First-principles data

α-Ga (111)/pyrite-type CuS2 (100) interface
functional: r2SCAN+rVV10
interfacial work of separation: 1.09 J m-2
shortest interfacial contact distance: 2.30 Å
contact potential difference Φ(Ga) − Φ(CuS2): -1.05 eV

P63/mmc MnAs(10-10) on P-4m2 CdZnTe2(100) [zincblende (110)]
functional: r2SCAN+rVV10 with HSE06 band edges
remark: this method failed a lab check: a barrier's change between two metals on one substrate
n-type Schottky barrier: 0.751 eV
p-type Schottky barrier: 0.778 eV

trigonal HfS2 (0001) covered by hexagonal GaN (0001)A
functional: r2SCAN+rVV10 with HSE06 band edges
VBO (GaN relative to HfS2): -1.41 eV
CBO (GaN relative to HfS2): -0.0613 eV

tetragonal Pr2O2Te (103)/tetragonal BaTiO3 (210) interface
functional: r2SCAN+rVV10
interfacial work of separation: 1.74 J m-2
shortest interfacial contact distance: 1.95 Å
interfacial dipole shift: 0.134 eV

C15 PrMg2 (110)/monoclinic BiSe2 (100) interface
functional: r2SCAN+rVV10
shortest interfacial contact distance: 2.50 Å

face-centered cubic Ag (111)/hexagonal LaGa2 (0001) interface
functional: r2SCAN+rVV10
interfacial work of separation: 2.08 J m-2
shortest interfacial contact distance: 2.58 Å
contact potential difference Φ(Ag) − Φ(LaGa2): 0.185 eV

trigonal BaMg2Bi2 (10-11) covered by scheelite-type CaZnF4 (101)
functional: r2SCAN+rVV10 with HSE06 band edges
VBO (CaZnF4 relative to BaMg2Bi2): -6.45 eV
CBO (CaZnF4 relative to BaMg2Bi2): 0.807 eV

Fm-3m TiC(100) on I-4 ZnGa2Te4(100)
functional: r2SCAN+rVV10
shortest interfacial contact distance: 3.05 Å
interfacial dipole shift: 0.150 eV

Hf3SiO8 (space group P-43m), (100) surface
functional: r²SCAN
surface energy: 1.65 J m-2

tetragonal CaHI (001)/rhombohedral NaTmS2 (10-14) interface
functional: r2SCAN+rVV10
interfacial work of separation: 0.363 J m-2
shortest interfacial contact distance: 3.28 Å
interfacial dipole shift: -0.430 eV

orthorhombic AlInN2 (010) [wurtzite (10-10)] covered by hexagonal InN (11-20), lattice match 2
functional: r2SCAN+rVV10 with HSE06 band edges
VBO (InN relative to AlInN2): 0.564 eV
CBO (InN relative to AlInN2): -1.27 eV

hexagonal MoSe2 (0001) covered by orthorhombic InVO4 (010)
functional: r2SCAN+rVV10 with HSE06 band edges
VBO (InVO4 relative to MoSe2): -4.06 eV
CBO (InVO4 relative to MoSe2): -0.812 eV

β-Al0.5In0.25Ga1.25O3/β-AlxIn1−xGaO3 (x = 0.5) heterojunction on a (010) β-In0.25Ga1.75O3 substrate
functional: a dielectric-dependent hybrid + spin-orbit coupling
CBO (β-Al0.5In0.5GaO3 relative to β-Al0.5In0.25Ga1.25O3): -0.270 eV
theoretical band gap of β-Al0.5In0.25Ga1.25O3: 5.07 eV
theoretical band gap of β-Al0.5In0.5GaO3: 4.69 eV

P-6m2 NbN(10-10) on Fm-3m Cu(111), fit 4
functional: r2SCAN+rVV10
interfacial work of separation: 2.30 J m-2
shortest interfacial contact distance: 1.97 Å
contact potential difference Φ(NbN) − Φ(Cu): 0.477 eV

M-YNbO4
functional: r²SCAN
smallest commensurate supercell area on GaN(0001) with strain ≤ 2%: 184 Å²
misfit strain for the best simple lattice match to GaN(0001): 10.1 %

amorphous SiO2/HfO2 with a mixed-oxide dipole layer (75% Sn, 25% Lu)
functional: r²SCAN
remark: a learned potential made the glass
Vth shift: -0.090 V
thickness gain: 2.69 Å
ΔE per cation vs. crystalline oxide: 0.628 eV